Within HSE12s, Gd2BiO2 (space group I4/mmm) (-2% biaxial strain in the (001) plane) is found to have a net moment of 2.81 μB per atom. Within MS-B86bl, magnesium thallium selenide (MgTl$_{2}$Se$_{4}$) (space group P$\bar{4}$2m, No. 111) is found to have an energy of formation of -0.45 eV per atom. Within HSEsol, lead nickel oxide (Pb$_{3}$NiO$_{4}$) (space group R$\bar{3}$c, No. 167) is found to have a net moment of 0.25 μB per atom. Within GGA-PBEsol, Cu$_{2}$In$_{3}$Sn$_{2}$ intermetallic (space group C2/m, No. 12) is found to have an energy of formation of 0.05 eV per atom.